Simulation summary

We ran r²SCAN + T-matrix and Boltzmann transport on the Alᵢ defect in bixbyite indium sesquioxide (q = +3, no scattering by free electrons or holes) (remark: this method missed its lab check on dopants that give free carriers; the defect's scattering is probably a little low) and found that its defect density required to reduce the lattice thermal conductivity by 10% at 300 K is 1.5e+19 per cm³ and its defect density required to reduce the lattice thermal conductivity by 50% at 300 K is 2.7e+20 per cm³.
We ran r²SCAN + T-matrix and Boltzmann transport on a vacant Al lattice site in cubic aluminium arsenide (q = -3, no scattering by free electrons or holes) (remark: this method missed its lab check on dopants that give free carriers; the defect's scattering is probably a little low; the change in the bonds probably reaches beyond the atoms calculated; a lower structure may have been missed; this charge state may not be the stable one) and found that its defect density required to reduce the lattice thermal conductivity by 10% at 300 K is 1.8e+18 per cm³ and its defect density required to reduce the lattice thermal conductivity by 50% at 300 K is 2.8e+19 per cm³.
We ran HSE06 (partly with r²SCAN force constants) + T-matrix and Boltzmann transport on the F_O defect in IGZO (ZnInGaO₄) (R3m, rhombohedral) (ordered structure, O site coordinated by 1 Ga and 3 Zn, +1 charge state, electron-phonon scattering neglected, directionally averaged) (remark: the same calculation in r2SCAN missed its lab check on dopants that give free carriers; the defect's scattering is probably a little low; the real, disordered material conducts heat much less well) and found that its defect density required to reduce the lattice thermal conductivity by 10% at 300 K is 6.5e+19 per cm³.
We ran HSE06 (partly with r²SCAN force constants) + T-matrix and Boltzmann transport on Fe on Si's site in 4H-SiC (P63mc) (4H polytype, hexagonal (h) Si site, charge -1, 5 unpaired electrons, no free-carrier scattering, averaged over directions) (remark: the same calculation in r2SCAN missed its lab check on dopants that give free carriers; the defect's scattering is probably a little low; leaves out scattering by the defect's spin or reorientation) and found that its defect density required to reduce the lattice thermal conductivity by 10% at 300 K is 5.2e+18 per cm³ and its defect density required to reduce the lattice thermal conductivity by 50% at 300 K is 1.1e+20 per cm³.
We ran r²SCAN + T-matrix and Boltzmann transport on the Ir_Ga defect in wurtzite gallium(III) nitride (P6₃mc, hexagonal) (+2 charge state, excluding phonon scattering by free carriers, isotropic average) (remark: this method missed its lab check on dopants that give free carriers; the defect's scattering is probably a little low) and found that its defect density required to reduce the lattice thermal conductivity by 10% at 300 K is 2.4e+18 per cm³ and its defect density required to reduce the lattice thermal conductivity by 50% at 300 K is 4.2e+19 per cm³.
We ran HSE06 (partly with r²SCAN force constants) + T-matrix and Boltzmann transport on the P_Hf defect in monoclinic hafnium dioxide (P2₁/c, monoclinic) (orientational average, P in an off-center position, net defect charge -1, free-carrier scattering omitted) (remark: the same calculation in r2SCAN missed its lab check on dopants that give free carriers; the defect's scattering is probably a little low; the host's anharmonic force constants fit less well than usual) and found that its defect density required to reduce the lattice thermal conductivity by 10% at 300 K is 5.4e+19 per cm³ and its defect density required to reduce the lattice thermal conductivity by 50% at 300 K is 8.2e+20 per cm³.
We ran HSE06 (partly with r²SCAN force constants) + T-matrix and Boltzmann transport on the Hᵢ defect in wurtzite aluminium nitride (P6₃mc, hexagonal) (-1 charge state, excluding phonon scattering by free carriers, isotropic average) (remark: the same calculation in r2SCAN missed its lab check on dopants that give free carriers; the defect's scattering is probably a little low) and found that its defect density required to reduce the lattice thermal conductivity by 10% at 300 K is 3.3e+19 per cm³ and its defect density required to reduce the lattice thermal conductivity by 50% at 300 K is 4.6e+20 per cm³.
When a vacancy on C's site in C (Fd-3m) (charge +2, no free-carrier scattering) is calculated with HSE06 (partly with r²SCAN force constants) + T-matrix and Boltzmann transport (remark: the same calculation in r2SCAN missed its lab check on dopants that give free carriers; from a small supercell, whose images affect the defect strongly; a lower structure may have been missed; this charge state may not be the stable one), the defect density required to reduce the lattice thermal conductivity by 10% at 300 K is 1.6e+18 per cm³ and the defect density required to reduce the lattice thermal conductivity by 50% at 300 K is 2.2e+19 per cm³.
We ran r²SCAN + T-matrix and Boltzmann transport on Zn on B's site in BN (F-43m) (charge +1, 2 unpaired electrons, no free-carrier scattering) (remark: this method missed its lab check on dopants that give free carriers; the defect's scattering is probably a little low; leaves out scattering by the defect's spin or reorientation; rough, as its spin state depends on the k-points; sensitive to a small gap between the defect's levels) and found that its defect density required to reduce the lattice thermal conductivity by 10% at 300 K is 2.5e+18 per cm³ and its defect density required to reduce the lattice thermal conductivity by 50% at 300 K is 4.9e+19 per cm³.
We ran r²SCAN + T-matrix and Boltzmann transport on Zr on Mg's site in MgO (Fm-3m) (charge +2, no free-carrier scattering) (remark: this method missed its lab check on dopants that give free carriers; the defect's scattering is probably a little low) and found that its defect density required to reduce the lattice thermal conductivity by 10% at 300 K is 2.4e+19 per cm³ and its defect density required to reduce the lattice thermal conductivity by 50% at 300 K is 3.9e+20 per cm³.
We ran r²SCAN + T-matrix and Boltzmann transport on the B_Be defect in wurtzite beryllia (orientational average, B in an off-center position, net defect charge -1, free-carrier scattering omitted) (remark: this method missed its lab check on dopants that give free carriers; the defect's scattering is probably a little low) and found that its defect density required to reduce the lattice thermal conductivity by 10% at 300 K is 5.1e+18 per cm³ and its defect density required to reduce the lattice thermal conductivity by 50% at 300 K is 5.5e+19 per cm³.
When the H_Sb defect in zinc-blende aluminium antimonide (charge state -2, H relaxed off-center, resembling an interstitial–vacancy pair, free-carrier scattering neglected) is calculated with r²SCAN + T-matrix and Boltzmann transport (remark: this method missed its lab check on dopants that give free carriers; the defect's scattering is probably a little low; rough, as an atom is too loosely held to be harmonic), the defect density required to reduce the lattice thermal conductivity by 10% at 300 K is 5.3e+17 per cm³ and the defect density required to reduce the lattice thermal conductivity by 50% at 300 K is 8.2e+18 per cm³.
When the C_Sn defect in rutile stannic oxide (P4₂/mnm, tetragonal) (neutral, off-site C, vacancy–interstitial-like, directionally averaged) is calculated with HSE06 (partly with r²SCAN force constants) + T-matrix and Boltzmann transport (remark: the same calculation in r2SCAN missed its lab check), the defect density required to reduce the lattice thermal conductivity by 10% at 300 K is 7e+18 per cm³ and the defect density required to reduce the lattice thermal conductivity by 50% at 300 K is 9.9e+19 per cm³.
When the Al_Ge defect in zinc-blende Ge₀.₅Si₀.₅ (ordered approximant, net defect charge -1 e, e-ph scattering omitted) is calculated with HSE06 (partly with r²SCAN force constants) + T-matrix and Boltzmann transport (remark: the same calculation in r2SCAN missed its lab check on dopants that give free carriers; the real, disordered material conducts heat much less well), the defect density required to reduce the lattice thermal conductivity by 10% at 300 K is 2e+19 per cm³ and the defect density required to reduce the lattice thermal conductivity by 50% at 300 K is 2.5e+20 per cm³.
We ran r²SCAN + T-matrix and Boltzmann transport on interstitial O in zinc-blende GaAs (F-43m) (neutral) (remark: this method missed its lab check; rough, as an atom is too loosely held to be harmonic; its structure depends on the supercell's size) and found that its defect density required to reduce the lattice thermal conductivity by 10% at 300 K is 2.1e+19 per cm³ and its defect density required to reduce the lattice thermal conductivity by 50% at 300 K is 3.1e+20 per cm³.
We ran PBEsol (partly with r²SCAN force constants) + T-matrix and Boltzmann transport on the Auᵢ defect in diamond cubic elemental silicon (Fd3̄m, cubic) (q = +1, no scattering by free electrons or holes) (remark: the same calculation in r2SCAN missed its lab check on dopants that give free carriers; from a small supercell, whose images affect the defect strongly; rough, as an atom is too loosely held to be harmonic) and found that its defect density required to reduce the lattice thermal conductivity by 10% at 300 K is 1.4e+18 per cm³ and its defect density required to reduce the lattice thermal conductivity by 50% at 300 K is 3.8e+19 per cm³.
We ran r²SCAN + T-matrix and Boltzmann transport on the O_P defect in zinc-blende gallium(III) phosphide (q = +1, no scattering by free electrons or holes) (remark: this method missed its lab check on dopants that give free carriers; the defect's scattering is probably a little low) and found that its defect density required to reduce the lattice thermal conductivity by 10% at 300 K is 8.2e+17 per cm³ and its defect density required to reduce the lattice thermal conductivity by 50% at 300 K is 2.7e+19 per cm³.
We ran r²SCAN + T-matrix and Boltzmann transport on the H_N defect in β-trisilicon tetranitride (neutral defect at the 2c nitrogen position on the 3-fold axis, hydrogen off-site after relaxation, direction-averaged) (remark: this method missed its lab check; this method makes the pure crystal's conductivity far too high; a defect's relative effect may be much too large; rough, as an atom is too loosely held to be harmonic) and found that its defect density required to reduce the lattice thermal conductivity by 10% at 300 K is 3.9e+18 per cm³ and its defect density required to reduce the lattice thermal conductivity by 50% at 300 K is 5e+19 per cm³.
When the As_P defect in B3 aluminium phosphide (zero net charge) is calculated with HSE06 (partly with r²SCAN force constants) + T-matrix and Boltzmann transport (remark: the same calculation in r2SCAN missed its lab check), the defect density required to reduce the lattice thermal conductivity by 10% at 300 K is 1.1e+19 per cm³ and the defect density required to reduce the lattice thermal conductivity by 50% at 300 K is 1.7e+20 per cm³.
When Zn on Al's site in alpha-Al2O3 (R-3c) (charge -1, no free-carrier scattering, averaged over directions) is calculated with r²SCAN + T-matrix and Boltzmann transport (remark: this method missed its lab check on dopants that give free carriers; the defect's scattering is probably a little low), the defect density required to reduce the lattice thermal conductivity by 10% at 300 K is 3.7e+19 per cm³ and the defect density required to reduce the lattice thermal conductivity by 50% at 300 K is 7.6e+20 per cm³.
We ran HSE06 (partly with r²SCAN force constants) + T-matrix and Boltzmann transport on Er on In's site in zinc-blende InP (F-43m) (neutral) (remark: the same calculation in r2SCAN missed its lab check) and found that its defect density required to reduce the lattice thermal conductivity by 10% at 300 K is 1.8e+18 per cm³ and its defect density required to reduce the lattice thermal conductivity by 50% at 300 K is 4.2e+19 per cm³.
We ran HSE06 (partly with r²SCAN force constants) + T-matrix and Boltzmann transport on the Zn_In defect in wurtzite indium(III) nitride (P6₃mc, hexagonal) (-1 charge state, excluding phonon scattering by free carriers, isotropic average) (remark: the same calculation in r2SCAN missed its lab check on dopants that give free carriers; the defect's scattering is probably a little low) and found that its defect density required to reduce the lattice thermal conductivity by 10% at 300 K is 2.7e+19 per cm³ and its defect density required to reduce the lattice thermal conductivity by 50% at 300 K is 4e+20 per cm³.
We ran HSE06 (partly with r²SCAN force constants) + T-matrix and Boltzmann transport on the Fe_B defect in cubic boron monoarsenide (F4̄3m, cubic) (charge-neutral, 1 unpaired spin) (remark: the same calculation in r2SCAN missed its lab check; leaves out scattering by the defect's spin or reorientation; rough, as its spin state depends on the k-points) and found that its defect density required to reduce the lattice thermal conductivity by 10% at 300 K is 2.9e+17 per cm³ and its defect density required to reduce the lattice thermal conductivity by 50% at 300 K is 3e+18 per cm³.
We ran HSE06 (partly with r²SCAN force constants) + T-matrix and Boltzmann transport on Ga on B's site in zinc-blende BP (F-43m) (neutral) (remark: the same calculation in r2SCAN missed its lab check) and found that its defect density required to reduce the lattice thermal conductivity by 10% at 300 K is 1.4e+18 per cm³ and its defect density required to reduce the lattice thermal conductivity by 50% at 300 K is 3.4e+19 per cm³.
We ran PBEsol (partly with r²SCAN force constants) + T-matrix and Boltzmann transport on P on Sb's site in zinc-blende GaSb (F-43m) (neutral) (remark: the same calculation in r2SCAN missed its lab check; the host's gap nearly or wholly closes in this functional) and found that its defect density required to reduce the lattice thermal conductivity by 10% at 300 K is 2.4e+19 per cm³ and its defect density required to reduce the lattice thermal conductivity by 50% at 300 K is 3.5e+20 per cm³.
When Mo on Ga's site in alpha-Ga2O3 (R-3c) (charge +3, no free-carrier scattering, averaged over directions) is calculated with PBEsol (partly with r²SCAN force constants) + T-matrix and Boltzmann transport (remark: the same calculation in r2SCAN missed its lab check on dopants that give free carriers; the defect's scattering is probably a little low; the change in the bonds probably reaches beyond the atoms calculated), the defect density required to reduce the lattice thermal conductivity by 10% at 300 K is 4.4e+19 per cm³ and the defect density required to reduce the lattice thermal conductivity by 50% at 300 K is 7.6e+20 per cm³.
We ran HSE06 (partly with r²SCAN force constants) + T-matrix and Boltzmann transport on interstitial P in diamond-cubic Ge (Fd-3m) (charge +1, no free-carrier scattering) (remark: the same calculation in r2SCAN missed its lab check on dopants that give free carriers; from a small supercell, whose images affect the defect strongly) and found that its defect density required to reduce the lattice thermal conductivity by 10% at 300 K is 1.9e+18 per cm³ and its defect density required to reduce the lattice thermal conductivity by 50% at 300 K is 4e+19 per cm³.
When the Al_Zn defect in zincite (zinc(II) oxide) (+1 charge state, excluding phonon scattering by free carriers, isotropic average) is calculated with HSE06 (partly with r²SCAN force constants) + T-matrix and Boltzmann transport (remark: the same calculation in r2SCAN missed its lab check on dopants that give free carriers; the defect's scattering is probably a little low), the defect density required to reduce the lattice thermal conductivity by 10% at 300 K is 5.6e+19 per cm³ and the defect density required to reduce the lattice thermal conductivity by 50% at 300 K is 7.4e+20 per cm³.
We ran r²SCAN + T-matrix and Boltzmann transport on the Al_Zr defect in monoclinic zirconium oxide (P2₁/c, monoclinic) (-1 charge state, excluding phonon scattering by free carriers, isotropic average) (remark: this method missed its lab check on dopants that give free carriers; the defect's scattering is probably a little low; the host's anharmonic force constants fit less well than usual) and found that its defect density required to reduce the lattice thermal conductivity by 10% at 300 K is 7.9e+19 per cm³.